DFT results

Q: What does DFT (r2SCAN) give for an O atom (bonded to 2 In and 1 Ga at 1.84 to 2.20 Å) (the higher in coupling of 2 such) in amorphous indium-gallium oxide (1:1 In:Ga) (sample 2, generated by quenching, no defect introduced) (remark: such values missed their lab check; a learned potential made the glass)?
A: The C_Q(¹⁷O) is 6.47 MHz and the asymmetry ηQ of the quadrupole coupling tensor is 0.35.

Task: estimate the hybrid DFT (HSE06) result for the (Te_Si–Au_Si) defect complex in diamond cubic elemental silicon (Fd-3m) (spin state with total moment 2 μB for defect charge +1 and 1 μB for defect charge 0) (remark: the spin is unsure; such values missed their lab check).
Answer: structural relaxation energy of the q = +1 state from the atomic positions of the q = 0 state 0.16 eV, HR factor, q = +1, starting at the q = 0 geometry 11, accepting-mode phonon energy ħΩ for charge state +1, along the +1/0 configuration coordinate 14 meV, structural relaxation energy of the q = 0 state from the atomic positions of the q = +1 state 0.16 eV, HR factor, q = 0, starting at the q = +1 geometry 11 and accepting-mode phonon energy ħΩ for charge state 0, along the +1/0 configuration coordinate 14 meV

Task: estimate the r2SCAN+rVV10 result for a shorted thin-film capacitor of wurtzite-structured Ga0.67Sc0.33N(0001) with Ti-terminated TiN(111) as top and bottom electrodes (8 cation planes thick, ordered alloy with zigzag chains of the rarer cation, rock-salt TiN strained to fit the film, single domain, at the interface that the polarization points away from) (remark: not checked against measurements; an interface reacted).
Answer: N(film)–Ti(electrode) contacts per unit interface area 31.7 per nm², d_min(N_film–Ti_electrode) 1.99 Å, mean contact distance d(N_film–Ti_electrode) 2.09 Å, Ga(film)–Ti(electrode) contacts per unit interface area 14.1 per nm², d_min(Ga_film–Ti_electrode) 2.55 Å and mean contact distance d(Ga_film–Ti_electrode) 2.83 Å

Task: estimate the RPA@PBEsol//r2SCAN+rVV10 result for RuCp2 adsorbed on bare Ge(100), with buckled dimers (p(2×2)) (molecularly adsorbed at 0.78 per nm²) (remark: not checked against measurements; partly dissociated, with a bond stretched by over 18%).
Answer: energy of adsorption, negative when adsorption is favorable -1.15 eV

Q: What does HISS + transition-state theory with r2SCAN prefactors give for a-In-Ga-Zn-O (In:Ga:Zn = 1:3:6) containing an H_i defect (independent structural model 1 with 154 atoms) (remark: a learned potential made the glass; the activation energy is too high, to judge by measurements)?
A: The log10 of the defect diffusion coefficient in cm²/s for charge state +1 at 100 °C is -18.0, the log10 of the defect diffusion coefficient in cm²/s for charge state +1 at 200 °C is -14.5, the log10 of the defect diffusion coefficient in cm²/s for charge state +1 at 300 °C is -12.3 and the log10 of the defect diffusion coefficient in cm²/s for charge state +1 at 400 °C is -10.7.

Q: What does rev-vdW-DF2 give for cleavage of iodine from surface-bound SiI2, with SiI and I both staying adsorbed, on tetragonal MoSi2(112) terminated by silicon (remark: this method missed its lab check; a pose with a barely broken bond is lower)?
A: The activation energy from the adsorbed reactant is 0.04 eV.

Task: estimate the hybrid DFT (HSE06) result for an O vacancy near the interface of amorphous HfO2 on amorphous SiO2 (2.7 Å into the amorphous HfO2 from interface 1, at a site bonded to 3 Hf) (remark: one site in one model; includes a wider rearrangement of the stack; not converged with the cell's size; a lower structure may be missing; this method missed its lab check; includes rebonding).
Answer: vertical CTL (+2 → +1) referenced to the VBM of a-HfO2 5.41 eV, relaxation energy after the vertical transition from charge +2 to +1 1.34 eV, vertical CTL (+1 → +2) referenced to the VBM of a-HfO2 2.59 eV, relaxation energy after the vertical transition from charge +1 to +2 1.49 eV and configuration-coordinate difference ΔQ between the +2 and +1 charge states 8.2 amu^½ Å

Q: What does DFT (r2SCAN) give for monoclinic (P21/c) ZrO2 with Al on 12.5% and Si on 6.25% of cation sites and compensating vacancies on 3.12% of O sites (stress-free, Zr26Al4Si2O62 SQS supercell, one configuration) (remark: not checked against measurements)?
A: The computed electronic band gap (counting any defect levels) is 4.3 eV.

Q: What does r2SCAN+rVV10//rev-vdW-DF2 give for the step in which adsorbed CH3N(CH)CH2 and adsorbed O react to give adsorbed CH3N(C)CH2 and adsorbed OH on Mo(110) (remark: the same calculation in rev-vdW-DF2 missed its lab check)?
A: The Ea relative to separately adsorbed reactants is 1.22 eV.

Task: estimate the ωB97M-V/SMD//B3LYP-D4 result for the hydrolytic cleavage of the Si-O bond in aqueous Si(CH3)2(OH)-OSiH3 (a cluster representing a low-k OSG dielectric) (pure water, 3 explicit water molecules added, associative alternative to the lowest pathway identified) (remark: this method missed its lab check).
Answer: free energy of activation ΔG_act (25 °C, max. rise from reactants or any prior minimum) 130.3 kJ mol⁻¹

Task: estimate the DFT (r2SCAN) result for a Si dangling bond (backed by three Si, a centre of the Pb family) near the interface of HfO2/SiO2 stack on Si(110) (0.8 Å into the Si from interface 1, the upper (110) face of Si against SiO2, Fermi level at the VBM of Si, against H2 molecules) (remark: one site in one model; not checked against measurements).
Answer: formation energy of the charge state +1 defect from the hydrogen-passivated site 1.13 eV, formation energy of the charge state 0 defect from the hydrogen-passivated site 1.09 eV and formation energy of the charge state -1 defect from the hydrogen-passivated site 1.74 eV

Task: estimate the harmonic transition-state theory on RPBE//rev-vdW-DF2 result for cyclo[CH2CH2CH2CHCH]* → cyclo[CH2CH2CHCHCH]* + H* on Al/Ni-terminated NiAl(110) (remark: the reactant is unbound in this method, so this means little).
Answer: log10 of the forward rate constant in s⁻¹ at 200 °C -2.2, log10 of the forward rate constant in s⁻¹ at 300 °C 0.2 and log10 of the forward rate constant in s⁻¹ at 400 °C 2.0

Task: estimate the ωB97X-D3(BJ) result for gaseous SiMe3(NCO) (name: (isocyanato)trimethylsilane).
Answer: Si–C distance (center to ligand) 1.863 Å, interatomic distance d(Si-N) 1.735 Å, angle subtended at Si by two C atoms 111 °, min ∠C-Si-N 107 ° and ∠(C–Si–N)_max 108 °

Q: What does PBE0-D3(BJ)/SMD//B3LYP-D4 with no outer waters and a literature proton hydration energy give for the aqueous equilibrium [Ag(H2O)5]⁺ ⇌ [Ag(OH)(H2O)] + 3 H2O + H⁺ (remark: the same calculation in ωB97M-V/SMD missed its lab check; the method's mean absolute error on like measurements is 4.1 log units; a structure keeps a stray imaginary mode)?
A: The pKa value at 25 °C is 9.6.

Task: estimate the binary-encounter-Bethe (BEB) theory on Hartree-Fock orbitals with an ωB97M-V threshold result for gaseous GeN (name: germanium mononitride) (remark: not checked against measurements).
Answer: electron-impact total ionization cross section (TICS) at 10 eV 0.0519 Å², electron-impact total ionization cross section (TICS) at 12 eV 0.456 Å², electron-impact total ionization cross section (TICS) at 15 eV 1.17 Å², electron-impact total ionization cross section (TICS) at 20 eV 2.38 Å², electron-impact total ionization cross section (TICS) at 30 eV 3.85 Å² and electron-impact total ionization cross section (TICS) at 50 eV 4.85 Å²

Q: What does r2SCAN-D4/SMD//B3LYP-D4 give for the aqueous cleavage of the Ge-Ge bond of GeH2(GeH3)-GeH3 (a cluster model of germanium) by HO2⁻ (keeping its O-O bond) (with 3 extra water molecules treated explicitly, 1 mol L⁻¹ etchant, direct pathway involving no adduct) (remark: this method missed its lab check; no saddle was found, so a constrained structure stands in for it; a structure keeps a stray imaginary mode)?
A: The Gibbs energy at 25 °C of transition state 1 (Ge–O formation with Ge–Ge scission) with respect to the infinitely separated reactants is 98.0 kJ mol⁻¹.